Computed values

| Compound | Space group | System | Method | Remark | Average volume per atom [Å3/atom] |
|---|---|---|---|---|---|
| Mg2Cu4SiGeS6Se2 | Cm | at 10 GPa | DFT (PBEsol) | - | 17.5 |
| Sc4LiCu2Zn | R-3m | - | DFT (r2SCAN) | - | 18.0 |
| Sn4Te3Se | Pm-3m | - | rMS-RPBEl | - | 30.7 |
| Mg6 S2 Se1 Te3 | P31m | (0001) in-plane biaxial strain of -0.5% | DFT (r2SCAN) | - | 28.2 |
| Al10 Mo1 Nb2 Pt2 W1 | Fmm2 | - | PET-OMat-S (machine-learned potential) | - | 15.6 |
| Al1 Ga1 S2 Te1 | P43 | - | DFT (r2SCAN) | - | 25.8 |
| Al4 As3 B2 N3 | P3m1 | - | DFT (r2SCAN) | - | 13.9 |
| MnFeCo2Ni intermetallic | Fmm2 | (001) in-plane biaxial strain of +2.4% | SevenNet-0 (machine-learned potential) | doubtful: it relaxed to a cell whose proportions differ from the given one's by over 8% | 11.2 |